CaIn$_2$TiO$_6$ (space group P2$_1$); DFT-r2SCAN; atomic volume 11.8 A^3/atom
Mn6GaSiC2 (space group Fm-3m), (110) surface; DFT-r2SCAN; E$_{vac}$ − E$_F$ 3.66 eV
Zr3N (space group Im-3); DFT-r2SCAN; crystallographic density D$_x$ 6.34 g/cc; energy above the lowest-energy combination of other phases 225 meV/atom; cohesive energy per atom 6.28 eV/atom; D(E$_F$) 0.74 per eV per atom
GaZr3N5 (space group P63/mmc); DFT-r2SCAN; magnetization M 0.00 Bohr magnetons per atom
Ca7Ru2O12 (space group R32); DFT-HSE06; calculated E$_g$ 2.86 eV
Mg2Al2C2S (space group R-3m); r2SCAN+rVV10; bulk modulus K 123 GPa
W$_3$Sn$_2$ (space group Cmcm), no spin; DFT-r2SCAN; formation enthalpy 0.11 eV/atom
Na2Mg3Pb2 (space group Ibam); DFT-r2SCAN; bulk modulus K 31 GPa